Compound; Symmetry; Case; Functional; Remark; Result
SnC (tin carbide); R3m; -; PBEsol; -; directional harmonic mean hole mass ⟨1/mh*⟩⁻¹ 0.212 mₑ
Zn2Cd2SSeTe2; Amm2; -1.6% biaxial strain in the (001) plane; PBEsol; -; "directional harmonic mean hole mass ⟨1/mh*⟩⁻¹ 0.142 mₑ; energy difference ΔE with respect to the unstrained lattice 2.762 meV atom⁻¹; mean in-plane stress σ∥ (positive = tensile) -0.950 GPa"
MgTiO₃ (magnesium titanate); P4mm; -; rev-vdW-DF2; doubtful; directional harmonic mean hole mass ⟨1/mh*⟩⁻¹ 1.414 mₑ
Ga5AsSb4; I-4; -; TASK; -; directional harmonic mean hole mass ⟨1/mh*⟩⁻¹ 0.091 mₑ
C₁₂H₄P₂Se₂; P-1; -; r2SCAN+rVV10; doubtful; directional harmonic mean hole mass ⟨1/mh*⟩⁻¹ 1.843 mₑ
SnPt2O6; C2/m; +1.5% shear strain between [001] and [010]; r2SCAN+D3(BJ); doubtful; directional harmonic mean hole mass ⟨1/mh*⟩⁻¹ 2.307 mₑ
Ga1 In1 S3; P6₁; -3% uniaxial strain parallel to [0001]; PBEsol; -; "directional harmonic mean hole mass ⟨1/mh*⟩⁻¹ 1.489 mₑ; energy difference ΔE with respect to the unstrained lattice 3.604 meV atom⁻¹; tension-positive uniaxial stress -1.562 GPa"
orthorhombic BeSiN2; Pna21; -; rSCAN; -; directional harmonic mean hole mass ⟨1/mh*⟩⁻¹ 0.824 mₑ
Ag1 Cl2 F4 Fr1 Sn1; C2; under biaxial strain of -0.8% in the (001) plane; HSE06; doubtful; directional harmonic mean hole mass ⟨1/mh*⟩⁻¹ 5.588 mₑ
As2 O2 S1; C2; +4.5% (001) biaxial strain, out-of-plane dimension fixed; LDA; -; directional harmonic mean hole mass ⟨1/mh*⟩⁻¹ 1.209 mₑ
Mg2SiS4; P-3m1; -; PBEsol; -; directional harmonic mean hole mass ⟨1/mh*⟩⁻¹ 2.438 mₑ
Ba3 O6 Pd2 Sr1; C2; -; r2SCAN; doubtful; directional harmonic mean hole mass ⟨1/mh*⟩⁻¹ 1.974 mₑ
ordered MoTe₁.₇₅Se₀.₂₅; Cm; under biaxial strain of -2.4% in the (100) plane; rev-vdW-DF2; doubtful; directional harmonic mean hole mass ⟨1/mh*⟩⁻¹ 0.868 mₑ
monoclinic AgCNS; -; +6.75% shear deformation between [100] and [010]; PBEsol; doubtful: it relaxed to a cell whose proportions differ from the given one's by over 8%; "directional harmonic mean hole mass ⟨1/mh*⟩⁻¹ 1.076 mₑ; energy difference ΔE with respect to the unstrained lattice 4.122 meV atom⁻¹; shear component of the stress tensor 1.125 GPa"
At2 C1 La2; P-3m1; -; OFR2; -; directional harmonic mean hole mass ⟨1/mh*⟩⁻¹ 1.691 mₑ
Cd5 Se4 Te4 Zn3; Cm; -; TPSS; -; directional harmonic mean hole mass ⟨1/mh*⟩⁻¹ 0.192 mₑ
Ba2 S3 Zn1; Pnma; under biaxial strain of +1.6% in the (001) plane; PBEsol; -; "directional harmonic mean hole mass ⟨1/mh*⟩⁻¹ 0.697 mₑ; energy difference ΔE with respect to the unstrained lattice 3.312 meV atom⁻¹; mean in-plane stress σ∥ (positive = tensile) 1.259 GPa"
Pb2 S3 Te1 Zn2; Amm2; -; AM05; -; directional harmonic mean hole mass ⟨1/mh*⟩⁻¹ 0.547 mₑ
C4 Co1 Hg1 N4 Se4; I-4; +1.6% (001) biaxial strain, out-of-plane dimension fixed; r2SCAN; doubtful: it relaxed to a cell whose proportions differ from the given one's by over 8%; "directional harmonic mean hole mass ⟨1/mh*⟩⁻¹ 2.679 mₑ; maximum local spin moment 2.486 μ_B; energy difference ΔE with respect to the unstrained lattice 1.040 meV atom⁻¹; mean in-plane stress σ∥ (positive = tensile) 0.445 GPa"
GaAl4N5; Imm2; -; N12; doubtful; directional harmonic mean hole mass ⟨1/mh*⟩⁻¹ 0.943 mₑ
C₂H₆Se₆; P2₁/c; -; rVV10; -; directional harmonic mean hole mass ⟨1/mh*⟩⁻¹ 1.761 mₑ
BaCaZnP2; Cmc21; -; PBEsol; -; directional harmonic mean hole mass ⟨1/mh*⟩⁻¹ 0.560 mₑ
PbCO₃ (lead carbonate); Pmmn; pressure: 4 GPa; r2SCAN+rVV10; doubtful; directional harmonic mean hole mass ⟨1/mh*⟩⁻¹ 2.511 mₑ
Mg1 O4 Sr1; C2; -; AM05; -; directional harmonic mean hole mass ⟨1/mh*⟩⁻¹ 1.911 mₑ
ordered GaP₀.₂₅As₀.₇₅; Amm2; -; rSCAN; -; directional harmonic mean hole mass ⟨1/mh*⟩⁻¹ 0.143 mₑ
C₄H₉N₇; P2₁/m; pressure: 4 GPa; r2SCAN+rVV10; doubtful; directional harmonic mean hole mass ⟨1/mh*⟩⁻¹ 6.790 mₑ
Mg₂V₂O₇ (magnesium pyrovanadate); P-1; -1% uniaxial strain parallel to [010]; r2SCAN; -; "directional harmonic mean hole mass ⟨1/mh*⟩⁻¹ 2.551 mₑ; energy difference ΔE with respect to the unstrained lattice 0.433 meV atom⁻¹; tension-positive uniaxial stress -1.146 GPa"
wolframite InTaO4; P2/c; -1% uniaxial strain along [100]; vdW-DF2; doubtful; directional harmonic mean hole mass ⟨1/mh*⟩⁻¹ 2.097 mₑ
Ni₂V₂O₇ (nickel pyrovanadate); C2/c; with the lattice vectors of Zn₂V₂O₇; PBEsol; doubtful: the gap is so narrow that the bands may be inverted; directional harmonic mean hole mass ⟨1/mh*⟩⁻¹ 2.784 mₑ
Ag1 Bi1 Cu1 K4 Sb1; Cm; -; r2SCAN; -; directional harmonic mean hole mass ⟨1/mh*⟩⁻¹ 1.392 mₑ
As2 Cs1 O8 Ta1; C2/m; under biaxial strain of -0.5% in the (010) plane; HSE06; doubtful; directional harmonic mean hole mass ⟨1/mh*⟩⁻¹ 4.262 mₑ
C₁₆H₈S₃; P2₁2₁2₁; -; LDA; -; directional harmonic mean hole mass ⟨1/mh*⟩⁻¹ 3.529 mₑ